Simulation summary

Q: What does PBEsol give for Ca3MgO4 (Cmmm) (remark: without LO-TO splitting)?
A: The ω_max(Γ) is 521 cm^-1.